Simulation summary

formula	symmetry	system	expt.	theory	max. atomic spin moment m_s [μ_B]
hexagonal perovskite VCsCl₃	-	-	ordered moment 1.9 μB (CsNiCl3 type, single crystal, for V, extrapolated to 0 K)	DFT (LDA)	2.175
PuNa₃O₄	Fmmm	+3.6% biaxial strain parallel to (001), zero out-of-plane strain	-	DFT-r2SCAN	3.452